Within SevenNet-0 (machine-learned potential), O6Pb2SnZr (space group Pmm2) (uniaxial [100] strain of +0.75%) is found to have an energy relative to the unstrained structure of 0.488 meV atom⁻¹ and a uniaxial normal stress (compression negative) of 1.408 GPa.